* trigonal Te, substitutional Sb, 5.56% Sb substitution: PBE+D3(BJ) (remark: doubtful) mean dopant–neighbour distance over the 2 closest atoms 2.946 angstrom